a bilayer of GaSe-type GaInSe2 (Se-Ga-In-Se from the bottom) on SnSe2 with its upper layer shifted 5/12 of the cell's long diagonal from AbC CbbC stacking (sites lettered from the bottom, anions in capitals, strained to a common lattice, AbC AccA is at 1/3) was studied in r2SCAN+rVV10 (remark: not checked against measurements), where its energy relative to AbC AccA stacking equals 9.48 meV per unit cell, its van der Waals gap (distance between facing atomic planes) equals 3.265 Å and its electrostatic potential difference (vacuum above minus vacuum below) equals -205.0 mV.

Within r2SCAN+rVV10, the band of the Si-N stretch of NH2 bonded to Si (one mode per cell) at the reacting site after the step NH3(g) → NH2* + H* (at the two atoms of one dimer (bare Si and bare Si)) on clean 2×1-reconstructed Si(001) surface (2.4 nm² cell) (remark: the product may have lower forms) is found to have a mean length of the bonds involved in the stretch of 1.719 Å and a longitudinal Cartesian force constant between the bonded atoms of 22.6 eV/Å².

a silicon vacancy near the interface of SiO2 with the two polar faces of 4H-SiC in model 4 (1.3 Å into the 4H-SiC from interface 2, the C face, (000-1), of 4H-SiC against SiO2, at a site bonded to 4 C) was studied in HISS (remark: one site in one model; one charge is only metastable; the defect moves or rebonds away from this site; the same calculation in HSE06 missed its lab check), where its E(-1/-2) − EV in terms of the 4H-SiC valence band edge equals 4.01 eV and its E(-2/-3) − EV in terms of the 4H-SiC valence band edge equals 4.27 eV.

Within DFT-PBEsol, the band of the antisymmetric deformation of CH3 bonded to N (mixed with the umbrella of CH3 bonded to N; the higher in wavenumber of 2 such; 15 modes per cell) at the reacting site after the step Ti(NMe2)4 → Ti(NMe2)3* + NMe2* on bare Ru(0001) (1.0 nm² cell) (remark: such values missed their lab check in r2SCAN+rVV10; the product may have lower forms) is found to have an intensity-weighted harmonic frequency ΣI_iω_i/ΣI_i of 1407 cm-1.

Within HSE06 on r2SCAN geometries, a Ga atom (bonded to 4 O; 3.21 Å from the defect) at an O vacancy holding one H (charge +1; as H on metal; the missing O was bonded to 2 In and 1 Ga; nearest metals In at 1.9 Å, In at 2.1 Å, Ga at 2.8 Å, Zn at 3.3 Å and Ga at 3.4 Å) in In-Ga-Zn oxide (amorphous, 1:3:2 metal atomic ratio) (remark: such values missed their lab check; a learned potential made the glass) is found to have a ⁷¹Ga quadrupolar coupling constant C_Q of 12.6 MHz.

A Na–vacancy defect pair (Na_Mg–V_Mg) in B1 MgO (charge 0, spin 3/2, about Cs symmetry) was studied in r2SCAN on HSE06 geometries, where its total spin population on the Mg atoms equals -0.05 electrons, its total spin population on the Na atoms equals 0.00 electrons and its total spin population on the O atoms equals 3.05 electrons.

A C atom (in a molecule with no bond to the surface; bonded to 2 H and 2 C) of intact adsorbed (2,4-dimethylpentadienyl)(ethylcyclopentadienyl)ruthenium on (0001)-oriented α-Al2O3 with its surface hydroxylated to 15.3 bridging OH per nm² (coverage 0.73 per nm²) was studied in r2SCAN ΔSCF on r2SCAN+rVV10 geometries (remark: its lab check passed, but had no case like this), where its C 1s binding energy (referenced to the vacuum level of the adsorbate-free surface, calibrated to one measured line) equals 289.74 eV.

Within rev-vdW-DF2, the reaction 5 Mo((CH3)3CN)2(N(CH3)2)2(g) + Si3H8(g) → Mo5Si3(s) + 10 CH3C(CH2)CH3(g) + 20 HCN(g) + 29 H2(g) (remark: this method missed its lab check, putting depositions too far uphill) is found to have a ΔE_rxn (electronic) of 40.74 eV, a reaction Gibbs energy at 200 °C with all gaseous species at partial pressures of 1 bar of -2.31 eV, a reaction Gibbs energy at 300 °C with all gaseous species at partial pressures of 1 bar of -9.71 eV and a reaction Gibbs energy at 400 °C with all gaseous species at partial pressures of 1 bar of -17.17 eV.

A Zn atom (bonded to 4 O at 1.85 to 2.00 Å) in amorphous In-Zn-O with In:Zn = 5:1 (defect-free, quenched sample 4) was studied in r2SCAN with semicore states (remark: such values missed their lab check; a learned potential made the glass), where its ⁶⁷Zn NMR quadrupolar coupling parameter C_Q equals 25.5 MHz.

An In–vacancy defect pair (In_Zn–V_O) in wurtzite ZnO (net spin 0 μB at charge +3 and 1 μB at charge +2, in a metastable form at charge +3) was studied in HISS (remark: one charge is never the lowest (negative U); the pair isn't bound at some charges; one vibration describes it poorly; such barriers missed their lab check, and real ones can be far lower), where its Marcus electron-capture barrier, q = +3 equals 0.21 eV, its classical activation energy for hole capture at charge +2, from the CC diagram equals 0.01 eV and its activation barrier for capture of a hole at charge +2, Marcus model equals 0.02 eV.

Within rev-vdW-DF2, CH4 adsorbed on Ru/Si-terminated CsCl-type RuSi(110) precovered with 8.2 CH3 per nm² (0.97 nm² cell) (remark: the surface itself rearranges) is found to have a total net Bader charge summed over the adsorbate atoms of 0.00 e, an adsorbate-induced work function change of -0.04 eV and a highest adsorbate normal-mode frequency (harmonic approximation) of 3060 cm-1.

A P–H defect pair (P_Si–H_i) in zircon (ZrSiO4) (charge -1, spin 1/2, about C1 symmetry, nucleus: P with 1 H at 1.38 Å and 4 O at 1.58 to 1.71 Å, part of the defect, 3.83 Å from the atom with the most spin) was studied in DFT-HSE06 (remark: this charge is never the stable one; the isotropic part lacks core polarization), where its weakest principal phosphorus-31 hyperfine coupling equals -0.15 MHz, its ³¹P principal hyperfine coupling constant (intermediate in magnitude) equals -1.32 MHz and its ³¹P principal hyperfine coupling constant (largest in magnitude) equals 5.99 MHz.